DFT results

| crystal | space group | system | method | computed widest band gap in the vicinity of the Fermi level [eV] | computed energy gap between occupied and unoccupied states [eV] | expt. |
|---|---|---|---|---|---|---|
| Nb2O5 | C2/m | Y substituting for Nb, 1 in 8 | r2SCAN | 3.337 | 3.337 | undoped Nb2O5 (U3O8 type): band gap 3.3 eV |